First-principles data

r2SCAN gives Ba3Zn8 (space group Immm) a density of 5.57 g/cm³, an energy above competing phases of 43 meV/atom, a cohesive energy of 1.82 eV/atom and a states at Fermi level of 0.69 per eV per atom.
r2SCAN predicts that LaMnN2 (space group Pmmn) has a density of 6.80 g/cm³ and an energy above competing phases of -40 meV/atom.
r2SCAN gives FeCrTeO6 (space group Cmmm) a density of 5.80 g/cm³, an energy above competing phases of 2 meV/atom and a cohesive energy of 4.70 eV/atom.
r2SCAN predicts that ordered Sc0.25Al0.75N (space group Amm2) has a density of 3.31 g/cm³, an energy above competing phases of 201 meV/atom and a cohesive energy of 5.81 eV/atom.
r2SCAN+U gives MgW2O6 (space group Pmn21) a density of 7.78 g/cm³ and an energy above competing phases of 133 meV/atom.
r2SCAN predicts that La4TaN5 (space group I4) has a density of 7.96 g/cm³, an energy above competing phases of 29 meV/atom, a cohesive energy of 6.26 eV/atom and a states at Fermi level of 0.32 per eV per atom.
r2SCAN predicts that Zr5NiSb3 (space group P63/mcm) has a density of 7.85 g/cm³, an energy above competing phases of -38 meV/atom, a cohesive energy of 5.31 eV/atom and a states at Fermi level of 0.68 per eV per atom.
r2SCAN gives K2MgF4 (space group I4/mmm) a density of 2.88 g/cm³, an energy above competing phases of -2 meV/atom and a cohesive energy of 4.39 eV/atom. Measurements on it find a density of 2.88 g/cm³ (pycnometry).
r2SCAN gives Ca2Al2O5 (space group Ima2) a density of 3.50 g/cm³, an energy above competing phases of -1 meV/atom and a cohesive energy of 6.15 eV/atom. Measurements on it find a density of 3.481 g/cm³ (X-ray density).
r2SCAN+rVV10 predicts that La5SbTe5 (space group C2/m) has a density of 5.98 g/cm³, an energy above competing phases of 29 meV/atom, a cohesive energy of 5.11 eV/atom and a states at Fermi level of 0.37 per eV per atom.
r2SCAN predicts that OsSbTe (space group P21/c) has a density of 10.82 g/cm³, an energy above competing phases of -2 meV/atom and a cohesive energy of 4.44 eV/atom. In experiments on OsSbTe (P21/c), the density is 10.96 g/cm³ (arsenopyrite type, 298 K, X-ray density).
r2SCAN gives AgAlGeTe4 (space group I-4) a density of 5.36 g/cm³, an energy above competing phases of -7 meV/atom and a cohesive energy of 3.05 eV/atom.
r2SCAN gives TiCoP (space group Pnma) a density of 6.36 g/cm³, an energy above competing phases of -153 meV/atom, a cohesive energy of 5.40 eV/atom and a states at Fermi level of 0.17 per eV per atom.
r2SCAN gives Ti4Os3Be (space group Im-3m) a density of 11.17 g/cm³, an energy above competing phases of 24 meV/atom, a cohesive energy of 6.48 eV/atom and a states at Fermi level of 0.13 per eV per atom.
r2SCAN+rVV10 gives K3Au3Sb2 (space group R-3m) a density of 6.71 g/cm³, an energy above competing phases of -31 meV/atom and a cohesive energy of 2.98 eV/atom.
r2SCAN+rVV10 predicts that SiTeS (space group C2/m) has a density of 3.48 g/cm³, an energy above competing phases of 40 meV/atom and a cohesive energy of 3.84 eV/atom.